Computed values

When one impact of a neutral 5 eV O atom on bare m-HfO2(-111) surface (incident along the normal, aimed at a point 0.1 Å from the highest Hf atom, on a line that passes 1.69 Å from O at the top and 0.10 Å from Hf 0.9 Å below the top, slab at 0 K, depths below the host's highest atom, negative above it) is calculated with r2SCAN molecular dynamics (remark: the total energy wasn't well conserved; one trajectory, not a mean), the projectile kinetic energy at 55 fs is 2.80 eV, the projectile kinetic energy at 66.8 fs is 1.85 eV, the projectile kinetic energy at 80 fs is 1.98 eV and the projectile kinetic energy at 93 fs is 1.89 eV.
When one impact of a neutral 25 eV Ar atom on initially bare Si(100), with buckled dimers (p(2×2)), after adding 13.5 F per nm² (incident along the normal, aimed at a point 0.1 Å from the highest Si atom, on a line that passes 1.30 Å from F 0.8 Å above the top and 1.50 Å from F 0.6 Å above the top, slab at 0 K, depths below the host's highest atom, negative above it) is calculated with r2SCAN molecular dynamics (remark: one trajectory, not a mean), the projectile kinetic energy at 60 fs is 1.87 eV, the projectile kinetic energy at 81.4 fs is 2.14 eV, the projectile kinetic energy at 102.4 fs is 2.20 eV and the projectile kinetic energy at 123.1 fs is 2.21 eV.
When one impact of a neutral 6.8 eV Xe atom on pristine Pt(111) (θi = 30° from the normal, impact parameters b1 = 0.92 Å and b2 = 1.86 Å (both top-layer Pt), Ts = 0 K, depth = 0 at the topmost host atom, negative above) is calculated with r2SCAN molecular dynamics (remark: one trajectory, not a mean), the projectile kinetic energy at 119.8 fs is 1.33 eV, the projectile kinetic energy at 161.8 fs is 2.17 eV, the projectile kinetic energy at 197.8 fs is 2.55 eV, the projectile kinetic energy at 233.8 fs is 2.60 eV, the projectile kinetic energy at 269.8 fs is 2.55 eV and the projectile kinetic energy at 305.8 fs is 2.50 eV.
When one impact of a neutral 25 eV He atom on pristine W(100) (perpendicular impact on a slab at 0 K, lateral offsets of 1.46 and 1.59 Å from two uppermost W atoms, depth positive below the highest host atom and negative above) is calculated with r2SCAN molecular dynamics (remark: one trajectory, not a mean), the projectile kinetic energy at 97.1 fs is 13.76 eV.
We ran r2SCAN molecular dynamics on one impact of a neutral 25 eV Ar atom on bare Ge(100), with buckled dimers (p(2×2)) (incident along the normal, on a line that passes 0.78 Å from Ge 3.0 Å below the top and 1.28 Å from Ge 4.4 Å below the top, slab at 0 K, depths below the host's highest atom, negative above it) (remark: one trajectory, not a mean) and found that its projectile kinetic energy at 1.2 fs is 25.03 eV, its projectile kinetic energy at 7.1 fs is 25.01 eV, its projectile kinetic energy at 13 fs is 24.87 eV, its projectile kinetic energy at 19 fs is 24.29 eV, its projectile kinetic energy at 25 fs is 22.52 eV and its projectile kinetic energy at 31.5 fs is 18.28 eV.
We ran r2SCAN molecular dynamics on one impact of a neutral 25 eV Ar atom on pristine Cu(111) (incidence: normal, aim offset: 0.1 Å from center of widest top-layer gap, impact parameters: 1.36 Å (Cu, top) and 1.47 Å (Cu, top), slab: 0 K, depth origin: highest host atom (negative = above)) (remark: one trajectory, not a mean) and found that its projectile kinetic energy at 36.6 fs is 2.80 eV, its projectile kinetic energy at 78.4 fs is 0.44 eV, its projectile kinetic energy at 106.8 fs is 1.48 eV, its projectile kinetic energy at 129.2 fs is 2.04 eV, its projectile kinetic energy at 149.5 fs is 2.20 eV and its projectile kinetic energy at 169.3 fs is 2.22 eV.
When one impact of a neutral 15 eV Ar atom on rearranged a-Si3N4 slab with NH2 and NH species (incident along the normal, on a line that passes 1.12 Å from N 4.2 Å below the top and 0.41 Å from Si 5.2 Å below the top, slab at 0 K, at the moment of the greatest force on the projectile) is calculated with r2SCAN molecular dynamics (remark: the total energy wasn't well conserved; one trajectory, not a mean; a learned potential made the glass), the Ek(projectile) is 7.75 eV.
We ran r2SCAN molecular dynamics on one impact of a neutral 35 eV Ar atom on rearranged form of amorphous SiO2 with F (incident along the normal, aimed at a point 0.1 Å from the middle of the widest gap between the top atoms, on a line that passes 1.84 Å from F 0.5 Å below the top and 1.56 Å from O 1.2 Å below the top, slab at 0 K, at the moment of the greatest force on the projectile) (remark: the total energy wasn't well conserved; one trajectory, not a mean; a learned potential made the glass) and found that its Ek(projectile) is 9.16 eV.